Computed values

formula  space group  functional  remark  largest spin moment on one atom [μB]  largest orbital moment on one atom, in size [μB]
MoAl₂SbO₈  Cmmm  PBEsol+SOC  not the ground state  0.836  0.033